Calculated properties

- trigonal ordered W0.5Mo0.5S0.25Se1.75 [P3m1]: r2SCAN+rVV10 enthalpy of formation -0.72 eV per atom